Computed values

[PBEsol] Cd4SeS3 (space group P-43m): incompressibility = 59 GPa